| compound | symmetry | case | method | remark | E_vac − E_CBM [eV] |
|---|---|---|---|---|---|
| MgZn3O4 | C2/m, no. 12 | (100)-oriented surface, 11.0 Å film | mTASK | - | 2.28 |
| CdAl4As4Se | R3m, no. 160 | (11-20)-oriented surface, 8.1 Å film | LAK | - | 3.81 |
| Cs2TeCl4Br2 | I4/mmm, no. 139 | (100)-oriented surface, 3.8 Å film | DFT-r2SCAN | - | 3.51 |
| RbLiO | Pnma, no. 62 | (100)-oriented surface, 9.7 Å film | DFT-PBEsol | - | 1.28 |
| Sb2Te3 | - | sheet | LAK | - | 4.27 |
| potassium tin tribromide (KSnBr3) | Cmcm, no. 63 | (100)-oriented surface, 6.4 Å film | DFT-PBEsol | - | 3.03 |
| BiF2Cl | - | (001) surface slab, about 14 Å thick (on the ordered crystal's own axes), with H for the outermost F | DFT-PBEsol | - | 4.00 |
| copper(II) niobate (CuNb2O6) | P-1, no. 2 | (100)-oriented surface, 14.6 Å film | PBEsol+U | not the ground state | 5.03 |
| ScOCl | Pmmn | sheet, 2 layers | r²SCAN+D3(BJ) | - | 3.88 |
| InGaTe2 | I4/mcm | (101) surface, 5.2 Å film | DFT (LDA) | - | 4.33 |
| zinc diarsenide (ZnAs2) | P43212, no. 96 | (100)-oriented surface, 8.0 Å film | DFT (LDA) | - | 4.60 |
| ZrS2I2 | C2/m, no. 12 | two-dimensional crystal, 4 layers | r²SCAN+D3(BJ)-ATM | - | 4.62 |
| alpha-caesium perrhenate | - | (001)-oriented surface, 11.0 Å film | HSE06@PBE | - | 2.67 |
| LaOAt | - | neutral At vacancy defect in a sheet, 24-atom cell | optPBE-vdW | doubtful | 3.29 |
| Mg2CdN2 | I4/mmm, no. 139 | (110)-oriented surface, 8.8 Å film | DFT-r2SCAN | - | 3.56 |
| AISe (AgInSe2) | R3m, no. 160 | (11-20)-oriented surface, 4.3 Å film | HSE03 | doubtful: this k-mesh is coarse for a metal | 3.80 |